First-principles data

ZrInSeS in R3m; optB88-vdW; volume 24.7 Å³ per atom
CaCu2SiP in #107; optB88-vdW; volume 16.2 Å³ per atom
Bi2Ge2O7 in #12, under 12 GPa pressure; GGA-PBEsol; volume 12.0 Å³ per atom
TlSiS3 in #162, (0001) in-plane biaxial strain of +0.5%; vdW-DF3-opt1; volume 22.5 Å³ per atom
AlHfNbO6 in #163; GGA-PBEsol; volume 10.8 Å³ per atom
NaAlSnSe4 in #82; PET-OMat-S (machine-learned potential); volume 31.0 Å³ per atom
SiGe in #166; DFT-LDA; volume 20.9 Å³ per atom
AlBNP in #156; GGA-PBEsol; volume 11.4 Å³ per atom
B2 PdAl; DFT-LDA; volume 13.8 Å³ per atom
LuSc2Sn3O6 in #12; HSE06 hybrid DFT; volume 15.4 Å³ per atom
NaPSe3 in #12; GGA-PBEsol; volume 25.0 Å³ per atom
CsAu2Cl2I in #11; HSE06 hybrid DFT; volume 33.6 Å³ per atom
YAu2Si2 in #139; PET-MAD-S 1.6 (machine-learned potential); volume 18.4 Å³ per atom
Ge7Sn3 in #44; DFT-LDA; volume 25.1 Å³ per atom
ZnCd3S2Se2 in #160; PET-MAD-S 1.6 (machine-learned potential); volume 20.5 Å³ per atom
CdZn4O5 in #119; DFT-LDA; volume 12.3 Å³ per atom